Simulation summary

Mg$_{2}$Cd$_{2}$ZnS$_{5}$ (No. 44)
functional: HSE
formation energy from the elements: -1.1 eV/atom

Sc$_{5}$Ir$_{3}$ (No. 193), neutral scandium-site vacancy (8-fold site), iridium-rich, 32 atoms/cell
functional: r2SCAN+D3(BJ)
energy of formation: 0.7 eV